Y₄BSeS₂ (Imma), Imma ordering, 46% unlike pairs; DFT (PBEsol); E_f: -1.6 eV per atom
NbMoSe4 (P-3m1), +1.5% uniaxial strain along [11-20], other dimensions held; HSE06+D3(BJ); density of states within about 0.4 eV of the Fermi energy: 0.301 states/eV per atom
HfNbF₆ (Fm3̄m), -0.5% (111) biaxial strain; r2SCAN-L; computed energy gap: 0.0 eV
K2Cd2STeSe (Cm); MACE-MPA-0 (machine-learned potential); E_f: -0.9 eV per atom